First-principles data

A (112)-oriented surface of HfCuGe2 in #129 was studied in r²SCAN (remark: on (112), O next to Hf, H to Cu and Hf), where its ΔE‡_diss(H2O*, r²SCAN) equals 0.45 eV, its r²SCAN co-adsorption energy of adjacent H2O fragments equals -2.18 eV and its r2SCAN transition-state energy for H2O dissociation equals -0.647 eV.
Within r²SCAN, a (100)-oriented surface of Ti6PtBi in #200 (remark: on the Ti side of (100), O next to Ti, H to Pt and Ti) is found to have a ΔE‡_diss(H2O*, r²SCAN) of 0.21 eV, a r²SCAN co-adsorption energy of adjacent H2O fragments of -3.02 eV and a r2SCAN transition-state energy for H2O dissociation of -0.843 eV.
Within r²SCAN, a (211)-oriented surface of dicobalt boride in #140 (remark: on (211), nearest to Co) is found to have a ΔE‡_diss(H2O*, r²SCAN) of 0.86 eV, a r²SCAN barrier height Eb for dissociative chemisorption of gaseous H2O of 0.19 eV, a r²SCAN co-adsorption energy of adjacent H2O fragments of -0.93 eV and a r2SCAN transition-state energy for H2O dissociation of 0.189 eV.
Within r²SCAN, a (11-21)-oriented surface of hexagonal niobium disilicide (remark: on (11−21), O next to Nb, H to Nb and Si) is found to have a ΔE‡_diss(H2O*, r²SCAN) of 0.75 eV, a r²SCAN co-adsorption energy of adjacent H2O fragments of -1.37 eV and a r2SCAN transition-state energy for H2O dissociation of -0.273 eV.
A (010)-oriented surface of TiWNi6 in #25 was studied in r²SCAN (remark: on the TiNi3 side of (010), O next to Ti, H to Ni and Ti), where its ΔE‡_diss(H2O*, r²SCAN) equals 0.43 eV and its r2SCAN transition-state energy for H2O dissociation equals -0.511 eV.
Within r²SCAN, a (111)-oriented surface of eta-phase (Nb3Ni2Si) (remark: on the NbNi side of (111), O next to Nb, H to Nb and Ni) is found to have a ΔE‡_diss(H2O*, r²SCAN) of 0.21 eV, a r2SCAN transition-state energy for H2O dissociation of -0.869 eV and a r²SCAN co-adsorption energy of adjacent H2O fragments of -2.52 eV.
Within r²SCAN, a (0001)-oriented surface of Pt3Bi4Te2 in #157 (remark: on the Bi side of (0001), O nearest to Bi, H to Pt) is found to have a ΔE‡_diss(H2O*, r²SCAN) of 1.42 eV, a r²SCAN barrier height Eb for dissociative chemisorption of gaseous H2O of 1.29 eV and a r2SCAN transition-state energy for H2O dissociation of 1.294 eV.
Within r²SCAN, a (11-20)-oriented surface of ScTaN2 in #194 (remark: on (11−20), O next to Sc and Ta, H to Ta) is found to have a ΔE‡_diss(H2O*, r²SCAN) of 0.02 eV.
Within r²SCAN, a (101)-oriented surface of ZrCoGe in #62 (remark: on (101), O next to Zr, H to Ge and Zr) is found to have a ΔE‡_diss(H2O*, r²SCAN) of 0.55 eV, a r²SCAN co-adsorption energy of adjacent H2O fragments of -1.45 eV and a r2SCAN transition-state energy for H2O dissociation of -0.42 eV.
Within r²SCAN, a (110)-oriented surface of koutekite (Cu5As2) (remark: on (110), O next to Cu, H to As) is found to have a ΔE‡_diss(H2O*, r²SCAN) of 1.22 eV, a r²SCAN barrier height Eb for dissociative chemisorption of gaseous H2O of 0.65 eV, a r²SCAN co-adsorption energy of adjacent H2O fragments of 0.45 eV and a r2SCAN transition-state energy for H2O dissociation of 0.653 eV.
A (101)-oriented surface of Sc3NiGe2 in #62 was studied in r²SCAN (remark: on (101), O next to Sc, H to Ge and Sc), where its ΔE‡_diss(H2O*, r²SCAN) equals 0.17 eV, its r²SCAN co-adsorption energy of adjacent H2O fragments equals -2.65 eV and its r2SCAN transition-state energy for H2O dissociation equals -1.034 eV.
The (011) surface of NiAuIn in Imma was studied in r²SCAN (remark: on (011), O next to In, H to Ni), where its ΔE‡_diss(H2O*, r²SCAN) equals 0.92 eV, its r²SCAN barrier height Eb for dissociative chemisorption of gaseous H2O equals 0.45 eV and its r2SCAN transition-state energy for H2O dissociation equals 0.454 eV.